Calculated properties

[MACE-MPA-0 (machine-learned potential)] Al3GaO6 in Cm: energy of mixing from Al2O3 and Ga2O3 in the C2/m structure = 2.762 meV/atom